Calculated properties

r²SCAN run on beta-Si3N4, sodium in an interstitial position, charge +1 (remark: rough, as an atom is too loosely held to be harmonic) finished: Na–N bond-stretching stiffness for each of the 3 N atoms closest to Na = 0.6 eV/Å², Na–N stretching force constant for the 4th to 6th nearest N atoms = 0.3 eV/Å²
ωB97M-V/SMD//B3LYP-D4 run on aq. H2O2 oxidation of SiH2(GeH3)-GeH3 (Si-Ge bond, SiGe cluster model), no further explicit waters, etchant at 1 mol/L, one-step oxidation (remark: this method missed its lab check; ωB97M-V's barriers for Ge and SiGe are far above those from measured etch rates) finished: ΔG‡ component at 25 °C from the electronic energy in vacuum = 167.7 kJ mol⁻¹, implicit-solvent correction to the activation free energy at 25 °C = -49.8 kJ mol⁻¹, zero-point vibrational energy (ZPVE) contribution to the Gibbs energy of activation at 25 °C = 5.3 kJ mol⁻¹, thermal enthalpy term ΔH‡_therm of the Gibbs energy of activation at 25 °C = -0.4 kJ mol⁻¹, −TΔS contribution to ΔG‡ at 25 °C = 40.8 kJ mol⁻¹
r²SCAN run on amorphous In-Zn oxide (In:Zn = 5:1), O vacancy (charge +2) (remark: not checked against measurements; a learned potential made the glass; without the cell's charged background, about 0.2 eV higher per unit of positive charge; with the core hole its sign may differ; some sites aren't minima in HSE06; some sites include a lasting rearrangement of the glass) finished: initial-state O 1s core-electron binding energy shift (ΔCEBE) from the same atoms in the defect-free host, averaged over O within 4 Å of the defect, mean of 34 sites sampled = 0.17 eV, minimum over 34 defect sites of the mean initial-state O 1s core-level binding-energy shift of O atoms within 4 Å of the defect, relative to the same atoms without the defect = -0.13 eV, initial-state O 1s BE shift (avg. over O within 4 Å of the defect vs. same atoms without it, max. of 34 sites) = 0.34 eV
HISS run on 4H-SiC in #186, complex of a silicon-on-carbon antisite defect and hydrogen in an interstitial position, on the hexagonal site of C, net spin 1 μB at charge 0 and 0 μB at charge -1, in a metastable form at charge -1 (remark: one charge is never the lowest (negative U); this method missed its lab check) finished: trap level Et − Ev (-1/0) = 2.07 eV, trap depth Ec − Et (-1/0) = 1.61 eV
r²SCAN run on substitutional rhenium on an titanium site in a-Ti35Al15N50, mean over sites (remark: a learned potential made the glass) finished: net atomic charge of Re from Bader analysis = 1.03 e, volume assigned to rhenium by Bader partitioning of the charge density = 15.6 Å3, magnetic moment of Re = 0.1 μB, separation of the rhenium atom from its closest neighbor = 2.03 angstrom
HSE run on 2H-AlN, complex of substitutional titanium on the aluminum site and substitutional yttrium on the aluminum site, charge 0, spin 1/2, about Cs symmetry, nucleus: Y with 5 N at 2.16 to 2.90 Å, part of the defect, 3.14 Å from the atom with the most spin (remark: hardly checked against measurements for such a metal; the isotropic part lacks core polarization) finished: ⁸⁹Y isotropic hyperfine coupling constant = 2.07 MHz, axial component b of the ⁸⁹Y hyperfine tensor (where A∥ = a + 2b) = -0.81 MHz
r²SCAN ΔSCF on r²SCAN+rVV10 geometries run on clean α-Al2O3(0001), F atom (in F3S; bonded to S; F-S 1.56 Å; one of 2 alike) of reacted SF4 (split into F3S (on O) and F (on Al)), coverage 0.73 per nm² (remark: not checked against measurements; other products may be lower) finished: initial-state contribution to the F 1s XPS shift relative to F bonded to S in the isolated SF4 molecule, averaged over 4 such atoms = 0.54 eV
ωB97M-V//ωB97X-D3(BJ) run on gas-phase dissociative ionization e⁻ + Mg(EtCp)(OH) → Mg(EtCp)⁺ + OH + 2 e⁻ (remark: not checked against measurements) finished: 0 K thermochemical threshold energy = 11.01 eV
CCSD(T)//ωB97X-D3(BJ) run on reaction of Ti(OH)I3 with H2O to form Ti(OH)2I2 and HI in the gas phase (remark: the same calculation in ωB97M-V missed its lab check on transition metals' reaction enthalpies; a structure keeps a stray imaginary mode) finished: molar reaction enthalpy ΔrH at T = 298 K = 13.7 kJ mol⁻¹
r²SCAN+rVV10//rev-vdW-DF2 run on the reaction O3* → O2* + O* on Ru(0001) precovered with 2.9 C2H5 per nm², 1.02 nm² cell (remark: the same calculation in rev-vdW-DF2 missed its lab check on clean surfaces' barriers; the layer rearranges into a higher form than its reference, and a lower one may exist; the search may have missed a lower arrangement of the layer; no saddle, as the path falls straight to the products; a reactant or product has no intact minimum) finished: highest energy on the proposed pathway, relative to the vapor-phase reactant = -3.45 eV
r²SCAN+rVV10 run on polar orthorhombic (Pca21) HfO2 with Al on 6.25% of the cation sites and W on 3.12% of the cation sites, stress-free, one quasi-random Hf29Al2WO64 cell finished: density = 10.192 g cm⁻³, effective polar-mode frequency = 302 1/cm
r²SCAN run on amorphous In-Ga-Zn oxide (In:Ga:Zn = 1:4:1), O atom (bonded to 2 In and 2 Ga; to 1 In and 2 Ga without the defect; 3.08 Å from the defect) at interstitial H (charge +1; as a hydroxyl; nearest metals Ga at 2.4 Å, In at 2.8 Å, Ga at 2.8 Å, Ga at 3.0 Å and In at 3.1 Å) (remark: not checked against measurements; a learned potential made the glass; without the cell's charged background, about 0.2 eV higher per unit of positive charge; with the core hole its sign may differ) finished: initial-state ΔBE(O 1s) vs. the O mean in the defect-free film = -0.13 eV, O 1s BE shift (initial state only, same atom, defective minus pristine) = 0.18 eV
HSE run on HfZrO4 in #7, complex of substitutional lanthanum on the hafnium site and substitutional yttrium on the hafnium site, polar orthorhombic phase, Hf and Zr in alternate (001) planes, charge -1, spin 1/2, about C1 symmetry, nucleus: Zr with 7 O at 2.03 to 2.28 Å, 2.07 Å from the atom with the most spin (remark: this charge is never the stable one; the isotropic part lacks core polarization) finished: anisotropic component (A∥ − A_iso)/2 of the ⁹¹Zr hyperfine tensor = 0.71 MHz
HSE06-D3(BJ)//r²SCAN+rVV10 run on noncrystalline Ta2O5 surface with 4.7 OH per 100 Å², etch step *Ta + *OH + HF(g) + NH3(g) → *Ta-F + H2O(g) + NH3(g) (HF turning OH into H2O, with NH3 as the proton's relay), at a site with one Ta that starts bonded to O at 1.88, O at 1.89, O at 1.90, O at 1.91 and O at 2.05 Å, 1.27 nm² cell (remark: not checked against measurements; one patch of a glass that a learned potential made; the surface is metastable, as it has a lower form) finished: energy of co-adsorption of both molecules prior to reaction (exothermic negative) = -1.58 eV, ΔE (separated reactants → separated products) = -0.37 eV, E(separated products) − E(separated reactants) at the best site found = -0.53 eV, relative energy of the adsorbed product state (separated reactants = 0) = -1.83 eV
HSE run on α-quartz SiO2 in #154, complex of substitutional germanium on the silicon site and hydrogen in an interstitial position, in its lowest form at each charge (remark: not checked against measurements) finished: trap level Et − Ev (-1/+1) = 4.62 eV, pressure coefficient of ε(+1/-1) − EV = 116 meV/GPa, ∂(E_CBM − ε(+1/-1))/∂P = -11 meV/GPa
optB86b-vdW on r²SCAN geometries run on NiSi2 in Fm-3m, La on Ni's site (remark: not checked against measurements) finished: solution energy of La relative to bulk La and bulk Ni = 5.18 eV